Computed values

DFT (PBEsol) predicts that the (101) facet of HfPtZn (Pnma) has a workfunction of 4.3 eV.